Computed values

Within a collision-limit estimate on ωB97M-V//PBE0-D3(BJ), the gas-phase reaction Ti(OMe)3(OtBu) → Ti(OMe)2(OtBu) + OMe (remark: not checked against measurements; unsure, as CCSD(T) disagrees) is found to have a log10 k∞ (s⁻¹), upper bound, 200 °C of -21.5, a log10 k∞ (s⁻¹), upper bound, 300 °C of -14.3 and a log10 k∞ (s⁻¹), upper bound, 400 °C of -9.2.

the gas-phase reaction ClF3 → ClF2 + F was studied in a collision-limit estimate on CCSD(T)//PBE0-D3(BJ) (remark: not checked against measurements), where its log10 k∞ (s⁻¹), upper bound, 200 °C equals -3.6, its log10 k∞ (s⁻¹), upper bound, 300 °C equals 0.1 and its log10 k∞ (s⁻¹), upper bound, 400 °C equals 2.6.

Within a collision-limit estimate on CCSD(T)//PBE0-D3(BJ), the gas-phase reaction BMe2(OPh) → BMe2 + OPh (remark: not checked against measurements) is found to have a log10 k∞ (s⁻¹), upper bound, 200 °C of -35.2, a log10 k∞ (s⁻¹), upper bound, 300 °C of -25.6 and a log10 k∞ (s⁻¹), upper bound, 400 °C of -18.8.

the gas-phase reaction FeCl2 → FeCl + Cl was studied in a collision-limit estimate on PBE0-D3(BJ) (remark: not checked against measurements; a ground state's spin is unsure), where its log10 k∞ (s⁻¹), upper bound, 200 °C equals -35.4, its log10 k∞ (s⁻¹), upper bound, 300 °C equals -26.4 and its log10 k∞ (s⁻¹), upper bound, 400 °C equals -20.0.

Within a collision-limit estimate on r²SCAN-D4//PBE0-D3(BJ), the gas-phase reaction [Ca(NMe2)2]2 → 2 Ca(NMe2)2 (remark: not checked against measurements) is found to have a log10 k∞ (s⁻¹), upper bound, 200 °C of -9.5, a log10 k∞ (s⁻¹), upper bound, 300 °C of -4.5 and a log10 k∞ (s⁻¹), upper bound, 400 °C of -1.1.

Within a collision-limit estimate on CCSD(T)//PBE0-D3(BJ), the gas-phase reaction AgCl(N2) → AgCl + N2 (remark: not checked against measurements) is found to have a log10 k∞ (s⁻¹), upper bound, 200 °C of 10.9, a log10 k∞ (s⁻¹), upper bound, 300 °C of 11.9 and a log10 k∞ (s⁻¹), upper bound, 400 °C of 12.6.

Within a collision-limit estimate on CCSD(T)//PBE0-D3(BJ), the gas-phase reaction Rh(thd)(CO)2 → Rh(thd)(CO) + CO (thd: 2,2,6,6-tetramethyl-3,5-heptanedionato) (remark: not checked against measurements) is found to have a log10 k∞ (s⁻¹), upper bound, 200 °C of -5.7, a log10 k∞ (s⁻¹), upper bound, 300 °C of -1.4 and a log10 k∞ (s⁻¹), upper bound, 400 °C of 1.5.

Within a collision-limit estimate on r²SCAN-D4//PBE0-D3(BJ), the gas-phase reaction Cr(dmap)3 → Cr(dmap)2 + dmap (dmap: 1-dimethylamino-2-propoxo) (remark: not checked against measurements) is found to have a log10 k∞ (s⁻¹), upper bound, 200 °C of -7.6, a log10 k∞ (s⁻¹), upper bound, 300 °C of -2.4 and a log10 k∞ (s⁻¹), upper bound, 400 °C of 1.3.

the gas-phase reaction As(nPr)Cl2 → AsCl2 + nPr was studied in a collision-limit estimate on ωB97M-V//PBE0-D3(BJ) (remark: not checked against measurements), where its log10 k∞ (s⁻¹), upper bound, 200 °C equals -8.0, its log10 k∞ (s⁻¹), upper bound, 300 °C equals -3.1 and its log10 k∞ (s⁻¹), upper bound, 400 °C equals 0.4.

the gas-phase reaction In(guan) → In + guan (guan: N,N'-diisopropyl-2-dimethylamidoguanidinato) was studied in a collision-limit estimate on CCSD(T)//PBE0-D3(BJ) (remark: not checked against measurements; spin-orbit coupling is treated only roughly; the program warned about an electronic state), where its log10 k∞ (s⁻¹), upper bound, 200 °C equals -20.7, its log10 k∞ (s⁻¹), upper bound, 300 °C equals -14.1 and its log10 k∞ (s⁻¹), upper bound, 400 °C equals -9.5.

Within a collision-limit estimate on ωB97M-V//PBE0-D3(BJ), the gas-phase reaction MgCp(hmds) → MgCp + hmds (hmds: bis(trimethylsilyl)amido) (remark: not checked against measurements) is found to have a log10 k∞ (s⁻¹), upper bound, 200 °C of -25.7, a log10 k∞ (s⁻¹), upper bound, 300 °C of -17.8 and a log10 k∞ (s⁻¹), upper bound, 400 °C of -12.3.

the gas-phase reaction SnH2(OMe2) → SnH2 + Me2O was studied in a collision-limit estimate on CCSD(T)//PBE0-D3(BJ) (remark: not checked against measurements), where its log10 k∞ (s⁻¹), upper bound, 200 °C equals 9.6, its log10 k∞ (s⁻¹), upper bound, 300 °C equals 10.8 and its log10 k∞ (s⁻¹), upper bound, 400 °C equals 11.6.

the gas-phase reaction W(CO)5(NH3) → W(CO)4(NH3) + CO was studied in a collision-limit estimate on ωB97M-V//PBE0-D3(BJ) (remark: not checked against measurements), where its log10 k∞ (s⁻¹), upper bound, 200 °C equals 0.9, its log10 k∞ (s⁻¹), upper bound, 300 °C equals 4.1 and its log10 k∞ (s⁻¹), upper bound, 400 °C equals 6.4.

Within a collision-limit estimate on r²SCAN-D4//PBE0-D3(BJ), the gas-phase reaction NbCl4(hmds) → NbCl4 + hmds (hmds: bis(trimethylsilyl)amido) (remark: not checked against measurements) is found to have a log10 k∞ (s⁻¹), upper bound, 200 °C of -10.4, a log10 k∞ (s⁻¹), upper bound, 300 °C of -4.8 and a log10 k∞ (s⁻¹), upper bound, 400 °C of -0.9.

the gas-phase reaction Zn(NEtMe)2 → Zn(NEtMe) + NEtMe was studied in a collision-limit estimate on CCSD(T)//PBE0-D3(BJ) (remark: not checked against measurements), where its log10 k∞ (s⁻¹), upper bound, 200 °C equals -14.8, its log10 k∞ (s⁻¹), upper bound, 300 °C equals -8.6 and its log10 k∞ (s⁻¹), upper bound, 400 °C equals -4.3.

Within a collision-limit estimate on ωB97M(2)//PBE0-D3(BJ), the gas-phase reaction SnH2(CO) → SnH2 + CO (remark: not checked against measurements) is found to have a log10 k∞ (s⁻¹), upper bound, 200 °C of 11.6, a log10 k∞ (s⁻¹), upper bound, 300 °C of 12.3 and a log10 k∞ (s⁻¹), upper bound, 400 °C of 12.8.

the gas-phase reaction Ru(C6H6)(C4H6) → Ru(C4H6) + C6H6 (C4H6: butadiene) was studied in a collision-limit estimate on ωB97M-V//PBE0-D3(BJ) (remark: not checked against measurements; unsure, as CCSD(T) disagrees), where its log10 k∞ (s⁻¹), upper bound, 200 °C equals -13.5, its log10 k∞ (s⁻¹), upper bound, 300 °C equals -7.9 and its log10 k∞ (s⁻¹), upper bound, 400 °C equals -4.0.

the gas-phase reaction TiCp(OtBu)3 → TiCp(OtBu)2 + OtBu was studied in a collision-limit estimate on ωB97M(2)//PBE0-D3(BJ) (remark: not checked against measurements), where its log10 k∞ (s⁻¹), upper bound, 200 °C equals -19.6, its log10 k∞ (s⁻¹), upper bound, 300 °C equals -12.5 and its log10 k∞ (s⁻¹), upper bound, 400 °C equals -7.6.

Within a collision-limit estimate on ωB97M(2)//PBE0-D3(BJ), the gas-phase reaction [GaH2(NEt2)]2 → 2 GaH2(NEt2) (remark: not checked against measurements) is found to have a log10 k∞ (s⁻¹), upper bound, 200 °C of -0.7, a log10 k∞ (s⁻¹), upper bound, 300 °C of 3.0 and a log10 k∞ (s⁻¹), upper bound, 400 °C of 5.6.

the gas-phase reaction NBr → N + Br was studied in a collision-limit estimate on CCSD(T)//PBE0-D3(BJ) (remark: not checked against measurements), where its log10 k∞ (s⁻¹), upper bound, 200 °C equals -6.6, its log10 k∞ (s⁻¹), upper bound, 300 °C equals -2.9 and its log10 k∞ (s⁻¹), upper bound, 400 °C equals -0.2.

the gas-phase reaction SbMe2(nPr) → SbMe2 + nPr was studied in a collision-limit estimate on ωB97M-V//PBE0-D3(BJ) (remark: not checked against measurements), where its log10 k∞ (s⁻¹), upper bound, 200 °C equals -6.4, its log10 k∞ (s⁻¹), upper bound, 300 °C equals -1.9 and its log10 k∞ (s⁻¹), upper bound, 400 °C equals 1.3.

Within a collision-limit estimate on ωB97M-V//PBE0-D3(BJ), the gas-phase reaction Mo(Me-amd)3 → Mo(Me-amd)2 + Me-amd (Me-amd: N,N'-dimethylacetamidinato) (remark: not checked against measurements) is found to have a log10 k∞ (s⁻¹), upper bound, 200 °C of -18.5, a log10 k∞ (s⁻¹), upper bound, 300 °C of -11.8 and a log10 k∞ (s⁻¹), upper bound, 400 °C of -7.1.

the gas-phase reaction InCl(OH)2 → InCl(OH) + OH was studied in a collision-limit estimate on r²SCAN-D4//PBE0-D3(BJ) (remark: not checked against measurements), where its log10 k∞ (s⁻¹), upper bound, 200 °C equals -18.0, its log10 k∞ (s⁻¹), upper bound, 300 °C equals -11.7 and its log10 k∞ (s⁻¹), upper bound, 400 °C equals -7.3.

the gas-phase reaction Cu(hfac)(thf) → Cu(hfac) + THF (hfac: hexafluoroacetylacetonato, thf: tetrahydrofuran) was studied in a collision-limit estimate on PBE0-D3(BJ) (remark: not checked against measurements), where its log10 k∞ (s⁻¹), upper bound, 200 °C equals 6.7, its log10 k∞ (s⁻¹), upper bound, 300 °C equals 8.8 and its log10 k∞ (s⁻¹), upper bound, 400 °C equals 10.2.